DFT results

NaBaTeF in P4/nmm by DFT-PBEsol (remark: doubtful) => directionally averaged hole effective mass (harmonic mean) 0.690 m_e
Ga₂Si₂O₇ in C2/m by DFT-PBEsol => directionally averaged hole effective mass (harmonic mean) 1.537 m_e, isotropic shear modulus μ (Hill approximation) 60.71 GPa, Hill Young's modulus E_H 164.2 GPa, Voigt-Reuss-Hill Poisson ratio ν_VRH 0.352, longitudinal sound velocity v_l (polycrystalline) 7.727 km/s
Rb2NaNbO4 in I-42m by DFT-PBEsol (remark: doubtful) => directionally averaged hole effective mass (harmonic mean) 2.619 m_e
vacancy-ordered double perovskite Cs₂PtCl₆, uniaxial strain ε = +0.8% along [110] by hybrid DFT (HSE06) (remark: doubtful) => directionally averaged hole effective mass (harmonic mean) 3.731 m_e
LuSbO₄ in I4₁/a by DFT-PBEsol (remark: doubtful) => directionally averaged hole effective mass (harmonic mean) 3.580 m_e
KAuH₂S₂ in Pm, constrained to the RbAuH₂S₂ lattice by DFT-PBEsol (remark: doubtful) => directionally averaged hole effective mass (harmonic mean) 0.289 m_e
dreyerite (BiVO₄), (100) biaxial strain, ε_∥ = +1.6%, ε_⊥ = 0 by DFT (r2SCAN) => directionally averaged hole effective mass (harmonic mean) 0.876 m_e, E(ε) − E(0) 6.708 meV per atom, average in-plane stress (tensile positive) 4.846 GPa
ScGe3S6H3 in R3m by DFT-PBEsol => directionally averaged hole effective mass (harmonic mean) 1.312 m_e